First-principles data

ωB97M-V//r2SCAN+rVV10 gives the reaction Ga(CH3)3(g) + H* → Ga(CH3)2* + CH4(g) (exchange with a surface group; the molecule's C atom bonds to the surface group's H atom, and the rest of the molecule stays on the surface) at a surface P atom on H-covered InP(001)-2×2 (one H on each dimer, 1.39 nm² cell) (remark: not checked against measurements) an activation energy from the adsorbed state of 1.27 eV, a transition-state energy relative to the separated reactants of 0.32 eV and a backward barrier from the adsorbed products of 1.52 eV. HSE06 on r2SCAN+rVV10 geometries predicts that antipolar orthorhombic (Pbca) Hf0.5Zr0.5O2 with Mn on 6.25% of the cation sites and compensating vacancies on 3.12% of the O sites (stress-free, one quasi-random Hf15Zr15Mn2O62 cell) (remark: not checked against measurements) has a highest occupied level relative to that of the polar Pca2_1 phase, aligned at the anions of -0.19 eV and a ΔE_C relative to the polar Pca21 phase (aligned at the anions) of 0.00 eV. r2SCAN+rVV10 with HSE06 band edges predicts that an interstitial H atom in gallium(III) antimonide-I (growth conditions chosen to minimise the dopant's formation energy, H chemical potential -0.71 eV referenced to the element) (remark: an unsure finite-size correction; not checked against measurements) has a charge-state +1 formation energy (E_F at the VB maximum) of 1.69 eV, a charge-state 0 formation energy (E_F at the VB maximum) of 2.43 eV, a charge-state -1 formation energy (E_F at the VB maximum) of 2.53 eV and a defect formation energy with E_F halfway between the VBM and CBM of 2.09 eV. r2SCAN with HSE06 band edges gives C incorporated on the Al sublattice in rhombohedral aluminium trifluoride (remark: the host's gap may be too narrow; this method missed its lab check) an E(+/0) - E_VBM of 5.75 eV, an E_CBM - E(+/0) of 4.77 eV, an E(0/-) - E_VBM of 6.25 eV and an E_CBM - E(0/-) of 4.26 eV. LAK predicts that B2 ruthenium monoaluminide (Pm-3m) (geometry optimized at the r²SCAN level) has a ρλ at constant λ of 5.59 ×10⁻¹⁶ Ω m². transition-state theory on r2SCAN+rVV10 gives the reaction [C4H9O3P]H* + MoCl5 → [C4H9O3P]MoCl4* + HCl at a full inhibitor layer of butylphosphonic acid (bound by BuPO3H2 → PC4H10O3* + H*; 3.8 per nm²) on pristine C54-TiSi₂(001) (in-plane cell area 1.57 nm², pressure of the gas 10 Pa) (remark: not checked against measurements; each molecule is taken to wait as the bound ion; from a constrained structure, not a true saddle; the adsorbed precursor is ionized, so this holds only at about one per cell; the constraint may raise the top; the products lie above the transition state; the slab has a lower form; with estimated vibrations) an Arrhenius E_a of the reaction from the adsorbed state at 400 °C of 1.45 eV, a base-10 logarithm of the Arrhenius A factor for reaction from the adsorbed precursor state in s⁻¹ at 400 °C of 10.7 and a log10 of the rate constant from the adsorbed state in s⁻¹ at 400 °C of -0.1. PBE0-D3(BJ)/SMD//B3LYP-D4 predicts that the aqueous oxidation of the Si-H bond of SiH(SiH3)2-H (a cluster model of silicon) by H2O2 with H3O⁺ (3 further explicit waters, etchant at 1 mol/L, its parts already together, one-step oxidation) (remark: this method missed its lab check; the change with temperature is unreliable) has a decadic logarithm of the Eyring–Polanyi rate per bond in s⁻¹ at 80 °C with the pre-formed etchant complex at 1 mol dm⁻³ of -6.0. HSE06-D3//r2SCAN+rVV10 predicts that BuOH adsorbed on amorphous SiO2 with 4.1 F per nm² (molecular adsorption, coverage 0.69 nm⁻²) (remark: not checked against measurements; one small patch, and a learned potential made the glass; the surface is metastable, as it has a lower form) has an E_ads (negative for stable adsorption) of -0.68 eV. r2SCAN on r2SCAN+rVV10 geometries gives 2H-WS2 (P63/mmc) with As on 6.25% of the S sites (2.3×10²¹ cm⁻³) (bulk layered crystal, periodic array of neutral dopants, at the undoped r2SCAN+rVV10 lattice, no spin-orbit coupling) (remark: not checked against measurements) a Fermi level depth below the valence band maximum (undoped host, rigid-band approximation, same hole concentration) of 0.729 eV and a rigid-band DOS at E_F of the host at the same p-type carrier concentration of 9.6e+21 per eV per cm³. r2SCAN molecular dynamics predicts that one impact of a neutral 14 eV Ar atom on (0001) face of graphite (impact at 60° to the surface normal on a slab at 0 K, incoming line at perpendicular distances of 1.62 and 0.99 Å from two uppermost C atoms, depth positive below the highest host atom and negative above) (remark: one trajectory, not a mean) has an instantaneous slab kinetic energy (t = 51.2 fs) of 1.48 eV, an instantaneous slab kinetic energy (t = 70.5 fs) of 1.91 eV, an instantaneous slab kinetic energy (t = 89.8 fs) of 2.05 eV, an instantaneous slab kinetic energy (t = 109 fs) of 1.97 eV, an instantaneous slab kinetic energy (t = 128.2 fs) of 1.60 eV and an instantaneous slab kinetic energy (t = 170.3 fs) of 2.31 eV. r2SCAN+rVV10 gives rutile-type TiO₂ with 1 Al and 1 Ta substituted on the Ti sublattice per 8-formula-unit cell (lowest-energy arrangement considered, 0% biaxial epitaxial strain, (001) film, space group Cm, No. 8) (remark: not checked against measurements) a VBM O fraction of 0.98, a CBM Ti fraction of 0.87, a CBM O fraction of 0.07 and a CBM Ta fraction of 0.06. optB88-vdW//rev-vdW-DF2 gives the reaction Rh(acac)(cod)(g) + 41/6 Zn(C2H5)2(g) → Rh(s) + 41/6 Zn(g) + CH2CO(g) + 56/3 C2H4(g) + CO(g) + 16/3 H2(g) (acac: acetylacetonate, cod: 1,5-cyclooctadiene) (remark: this method missed its lab check, putting depositions too far uphill) a reaction energy (electronic) of 18.17 eV, a Gibbs free energy of reaction at 200 °C and 1 bar partial pressure of each gas of -0.27 eV, a Gibbs free energy of reaction at 300 °C and 1 bar partial pressure of each gas of -3.66 eV and a Gibbs free energy of reaction at 400 °C and 1 bar partial pressure of each gas of -7.02 eV. harmonic transition-state theory on rev-vdW-DF2 gives the reaction MoH2(cyclo[CCHCHCHCH])(Cp)* → MoH2(Cp)* + cyclo[CCHCHCHCH]* on Si-terminated Mo3Si(110) (remark: this method missed its lab check on barriers) a log10 k_fwd (s⁻¹) at 200 °C of 5.3, a log10 k_fwd (s⁻¹) at 300 °C of 6.7, a log10 k_fwd (s⁻¹) at 400 °C of 7.8 and a log10 of the reverse rate constant in s⁻¹ at 300 °C, per site at unit coverages of 5.3. B2GP-PLYP-D3(BJ)//ωB97X-D3(BJ) gives the gas-phase dissociation SiMe3(CH2tBu) → SiMe2(CH2tBu) + CH3 (remark: not checked against measurements) a BDE(0 K) of 3.78 eV. harmonic transition-state theory on optB88-vdW//rev-vdW-DF2 predicts that C-O bond scission in adsorbed CO to give C* + O* on Al/Rh-terminated RhAl(110) (remark: the same calculation in rev-vdW-DF2 missed its lab check on barriers) has a log10 k_fwd (s⁻¹) at 200 °C of -15.8, a log10 k_fwd (s⁻¹) at 300 °C of -10.9, a log10 k_fwd (s⁻¹) at 400 °C of -7.5, a log10 of the reverse rate constant in s⁻¹ at 300 °C, per site at unit coverages of 0.9 and a log10 of the reactive uptake coefficient per gas-surface collision at T = 300 °C of -11.2. r2SCAN+rVV10//rev-vdW-DF2 predicts that the SiH₂I₂* ⟶ SiHI₂* + H* dissociation on the mixed Ru/Si-terminated (110) facet of RuSi (CsCl type) (remark: the same calculation in rev-vdW-DF2 missed its lab check; the barrier may be too low, as DFT didn't follow the whole path; it probably has a faster way to split; the saddle is mainly another motion than the bond's breaking) has an activation barrier relative to the adsorbed reactant of 0.28 eV and a transition-state level on the energy profile, with the gas-phase reactant as zero of -1.81 eV. ωB97M-V/SMD//B3LYP-D4 gives the second transition state in the aqueous cleavage of the In-O bond of In(OH)2(H2O)-OSn(OH)3 (a cluster model of an oxide of In, Ga, Zn or Sn, such as IGZO or ITO) by F⁻ (3 further explicit waters, etchant at 1 mol/L, a path on which the metal first binds the new group; at this point: In-O breaks) an In-O Wiberg bond order (bond to the leaving group) of 0.07, a q_IAO(central In) of 1.61 e and an intrinsic atomic orbital (IAO) charge of the departing oxygen of -0.88 e. B2GP-PLYP-D3(BJ)//ωB97X-D3(BJ) gives gaseous GaF (name: gallium monofluoride) a vertical ionisation energy (VIE) of 10.61 eV. DFT-r2SCAN gives an ordered alloy formed by replacing 1 out of every 8 Al atoms with Cd in AlN (aluminium nitride) (P6₃mc) (wurtzite-type, uncharged Al₇CdN₈ cell in space group P3m1, [0001] tensile loading with all other stresses relaxed to zero) a strain perpendicular to both the pulling direction and [2-1-10] at 1% axial extension of -0.3 %, a strain perpendicular to both the pulling direction and [2-1-10] at 2.5% axial extension of -0.6 %, a strain perpendicular to both the pulling direction and [2-1-10] at 5% axial extension of -1.1 %, a strain perpendicular to both the pulling direction and [2-1-10] at 7.5% axial extension of -1.4 %, a strain perpendicular to both the pulling direction and [2-1-10] at 10% axial extension of -1.7 % and a strain perpendicular to both the pulling direction and [2-1-10] at 12.5% axial extension of -1.9 %. PBEsol + a Boltzmann size-effect model predicts that tetragonal Al₄Ca (I4/mmm) (orientation-averaged, single crystal, diffuse surface scattering (p = 0)) (remark: not checked against measurements; its bulk resistivity comes from a calculation that missed its lab check) has a square-wire resistivity at 295 K and 5 nm linewidth of 64.7 μΩ cm, a square-wire resistivity at 295 K and 10 nm linewidth of 44.7 μΩ cm, a square-wire resistivity at 295 K and 20 nm linewidth of 34.6 μΩ cm and a square-wire resistivity at 295 K and 50 nm linewidth of 28.8 μΩ cm. r2SCAN ΔSCF gives a Zn atom (neighbours O at 2.02, 2.15, 2.18, 2.19 and 2.29 Å; H at 1.76 Å; nearest metal Ga at 3.05 Å; 1.76 Å from the defect) at interstitial H (charge -1; as H on metal; nearest metals Zn at 1.8 Å, In at 1.8 Å, Ga at 2.5 Å, Ga at 3.1 Å and In at 3.2 Å) in a-InGaZnO (In:Ga:Zn = 2:2:1) (remark: not checked against measurements; a learned potential made the glass; usually not the lowest form at this charge; without the cell's charged background, about 0.2 eV higher per unit of positive charge) a Zn 2p core-level binding energy shift relative to the Zn average in the defect-free film of -0.25 eV. r2SCAN+rVV10 gives polar orthorhombic (Pca21) Hf0.5Zr0.5O2 with Ge on 6.25% of the cation sites (clamped to the polar phase's (001) plane at -2% biaxial strain, in its own lowest orientation, one quasi-random Hf15Zr15Ge2O64 cell) (remark: not checked against measurements) a calculated E_gap (counting any defect levels) of 4.33 eV. r2SCAN-D4/SMD//B3LYP-D4 gives Ge-Sn bond breaking by OH⁻(aq) in GeSn modeled as a GeF₃-SnH₃ cluster (microsolvated by 3 extra waters, 1 mol/L etchant, associative route) (remark: this method missed its lab check; the change with temperature is unreliable) a log₁₀(k_TST/s⁻¹) per bond (80 °C, [etchant] = 1 M) of -0.4. optB88-vdW//r2SCAN+rVV10 predicts that the reaction Ru(tmm)(CO)3 → Ru(tmm)(CO)2* + CO* (Ru(tmm)(CO)3 = tricarbonyl(trimethylenemethane)ruthenium) at a full inhibitor layer of (dimethylamino)trimethylsilane (bound by SiMe3(NMe2) → SiC5H14N* + ½ H2; 1.8 per nm²), less one molecule per cell, on clean (111) surface of platinum (1.67 nm² supercell) (remark: not checked against measurements) has a transition-state energy relative to the separated reactants of -3.22 eV, an activation barrier from the adsorbed state of 0.30 eV, a change in transition-state energy on inhibition, inhibited minus uninhibited, most favourable site on each surface of -0.19 eV and an E(adsorbed products) − E(separated reactants) of -3.51 eV. RPBE on r2SCAN geometries gives Ta incorporated on the Ti sublattice in hexagonal Ti₅Si₃ (pentatitanium trisilicide) (P6₃/mcm) (most favorable crystallographically distinct site) (remark: not checked against measurements) a Ta impurity formation energy, referenced to bulk Ta and bulk Ti of 0.30 eV. scalar-relativistic r2SCAN predicts that an isolated pair of neutral Cr and Te atoms (lowest electronic state found, spin-unrestricted) (remark: spin-contaminated, so the true ground state's may differ) has a net number of unpaired electrons at 0.3 Å of 0.00, a net number of unpaired electrons at 0.35 Å of 0.00, a net number of unpaired electrons at 2 Å of 4 and a net number of unpaired electrons at 2.2 Å of 4. RPBE gives Mg incorporated on the Zr sublattice in rock salt zirconium(III) nitride (remark: not checked against measurements) an isotropic elastic dipole (positive for lattice expansion) of -3.7 eV. HSE06 on r2SCAN geometries gives an O atom (bonded to 2 In and 1 Ga; 2.93 Å from the defect) at interstitial H (charge -1; as a hydroxyl; nearest metals Ga at 2.6 Å, In at 2.6 Å, In at 2.6 Å, In at 2.7 Å and In at 3.2 Å) in amorphous In-Ga-O with In:Ga = 1:1 (remark: such values missed their lab check; a learned potential made the glass; it may ionize in a larger cell; metals trap two of the electrons, and in HSE06 such forms are almost never as stable as charge +1) a ¹⁷O quadrupole coupling constant (C_Q) of 6.07 MHz. PBEsol + defect scattering theory predicts that PtAl2 (Fm-3m) (remark: not checked against measurements) has a specific residual resistivity of excess Al present as Al_i, per at.% at low concentration of 8.46 μΩ cm. harmonic transition-state theory on rev-vdW-DF2 predicts that HCOO(a) → HCO(a) + O(a) on the Co(0001) facet (remark: this method missed its lab check on barriers) has a log10 k_fwd (s⁻¹) at 200 °C of 3.9, a log10 k_fwd (s⁻¹) at 300 °C of 5.4, a log10 k_fwd (s⁻¹) at 400 °C of 6.4 and a log10 of the reverse rate constant in s⁻¹ at 300 °C, per site at unit coverages of 6.6. HSE06 on r2SCAN geometries predicts that the twinned slab bounded by two (111) twin boundaries three interplanar spacings apart in cubic InSb (indium monoantimonide) (F-43m) (both interfaces combined, period 57 Å) (remark: not checked against measurements; the cell has little or no gap; a shift away from the gap comes only from the repetition) has a calculated BGN of -0.009 eV, a valence band maximum relative to that of the perfect crystal of 0.001 eV and a conduction band offset relative to the perfect crystal (positive upward) of 0.010 eV. optB88-vdW//rev-vdW-DF2 predicts that CH₃I(ads) → CH₃(ads) + I(ads) on Si-terminated TaSi₂(10-12) (remark: not checked against measurements; the surface itself rearranges) has a ΔE_r (each adsorbed species calculated separately) of -1.66 eV.